DFT results

Within RPBE, Cu_6 on F-terminated TiN(111), F filling every site of the next N layer (unreacted with the surface) (remark: the same calculation in r2SCAN+rVV10 missed its lab check; an idealized termination) is found to have an energy of the heaped or upright form less the flat-lying form of 0.33 eV.